Computed values

1. Ga<sub>5</sub>P<sub>2</sub>As<sub>3</sub> (Imm2), (100) facet, 3.9 Å film: PBEsol electron affinity 3.73 eV
2. PbSn<sub>4</sub>SeTe<sub>4</sub> (I4mm), (100) facet, 9.0 Å film: r2SCAN+rVV10 electron affinity 4.07 eV
3. GaAlN<sub>2</sub> (R3m), (11-20) facet, 9.5 Å film: LDA electron affinity 3.94 eV
4. NbN (I4<sub>1</sub>md), (110) facet, 5.1 Å film: PW91 electron affinity 2.90 eV